amorphous HfO2 surface at a coverage of 6.7 OH per nm², surface Hf atom (bonded to 6 O, and to N of the adsorbate; 3.3 Å below the adsorbate-free surface's top heavy atom) beside intact adsorbed N2O, areal coverage of 0.84 per square nanometer
functional: r²SCAN+rVV10
remark: one small patch, and a learned potential made the glass
smallest bonded Hf–O distance: 1.97 angstrom
maximum bond distance r_max(Hf–O): 2.25 angstrom
Hf–N bond length to the adsorbate: 2.83 angstrom